CdAg2GeTe2Se2 in C2, (100) face by r2SCAN meta-GGA -> VBM depth below vacuum 5.08 eV
Ba3Sn2S7 in P21/c, (100) surface by r²SCAN+rVV10 -> VBM depth below vacuum 5.63 eV
ZnSrO2 in Pnma, (101) face by r²SCAN+rVV10 -> VBM depth below vacuum 4.28 eV
Te3SeO8 in P-1, (001) surface by r²SCAN+D4 -> VBM depth below vacuum 6.36 eV
RuTe2 in Pa-3, (100) surface by r²SCAN+rVV10 -> VBM depth below vacuum 5.08 eV
AgIn(SeO4)2 in C2/m, (001) surface by r2SCAN meta-GGA -> VBM depth below vacuum 6.12 eV
MnLi2N2 in Ibam, (010) face by r2SCAN meta-GGA -> VBM depth below vacuum 3.08 eV
V2Ca3O8 in C2/m, (20-1) face by r2SCAN meta-GGA -> VBM depth below vacuum 5.51 eV
Li2TeS3 in P2_1/c, (100) face by r²SCAN+rVV10 -> VBM depth below vacuum 5.64 eV
RbK2ScV2O8 in P-3m1, (0001) surface by r2SCAN meta-GGA -> VBM depth below vacuum 6.05 eV
UCdF6 in Fm-3m, (100) face by r²SCAN+rVV10 -> VBM depth below vacuum 5.37 eV
CaMg(AsO4)F in C2/c, (100) surface by r2SCAN meta-GGA -> VBM depth below vacuum 7.31 eV
PtS in P4_2/m, (121) face by r²SCAN+rVV10 -> VBM depth below vacuum 5.63 eV
Cd3MgS4 in Pmn2_1, (010) face by r2SCAN meta-GGA -> VBM depth below vacuum 6.44 eV
CuGaGeTe4 in I-4, (100) surface by r2SCAN meta-GGA -> VBM depth below vacuum 4.71 eV
Ni2Ge3O8 in C2/m, (001) face by r²SCAN+U -> VBM depth below vacuum 6.83 eV